{"compound": "Ti2NbC", "space_group": "C2/m", "method": "rev-vdW-DF2", "enthalpy of formation [eV atom⁻¹]": -0.48}
{"compound": "Ga4AlP3As2", "space_group": "R3m", "method": "AM05", "remark": "doubtful: it includes the strain energy of another functional's geometry", "enthalpy of formation [eV atom⁻¹]": -0.39}
{"compound": "V6ZnSb", "space_group": "Pm-3", "method": "hybrid DFT (HSE06)", "enthalpy of formation [eV atom⁻¹]": -0.09}
{"compound": "RbAg2H3", "space_group": "Immm", "method": "DFT (PBEsol)", "enthalpy of formation [eV atom⁻¹]": 0.06}